AlTeS (P21/c), strained +3% in shear between [010] and [001] | r²SCAN (remark: doubtful) | mean density of states in a window of roughly ±0.4 eV centred on E_F: 0.197 states/eV per atom
C6Cl6 (P21/c), +0.5% biaxial strain in the (100) plane | rVV10 | electron effective mass: 0.72 m_0